DFT results

Task: estimate the r2SCAN result for Fe2Co3Ge in P-3m1.
Answer: volume per atom 12 Å³ per atom